First-principles data

With HSEsol, we obtain for the (1 1 0) surface of ScSeS (C2/m, monoclinic) (thickness t = 14.5 Å) an electron affinity of 3.30 eV.
With rev-vdW-DF2, we obtain for a sheet of Sc2Se3 (P-3m1) (1 layer) an energy of formation of -1.65 eV per atom.
Calculations on Cu3SbSe4 (I-42m) with r2SCAN yield a density of states within about 0.4 eV of the Fermi level of 0.348 states/eV per atom.
With r2SCAN, we obtain for Mn2FeAl (F-43m, cubic) a lattice constant a of 5.980 Å.
Calculations on V_Sb× in Pd6AuSb2 (C2/m, monoclinic) (36 atoms/cell) with HSE06 yield a density of states within about 0.4 eV of the Fermi level of 0.321 states/eV per atom.
Calculations on the (11-20) surface of KIrS2 (R-3m, rhombohedral) (thickness t = 3.7 Å) with optB86b-vdW (remark: doubtful: it includes the strain energy of another functional's geometry) yield a surface energy of 0.82 J/m².
Calculations on Al substituting for Hg (site 1 of 3) in Hg5O4Br2 (Ibam) (1 in 20) with LDA (remark: doubtful: it includes the strain energy of another functional's geometry) yield a substitution energy of -5.35 eV.
With LDA, we obtain for NiZnAs (P4/nmm, tetragonal) a density of states within about 0.4 eV of the Fermi level of 0.464 states/eV per atom.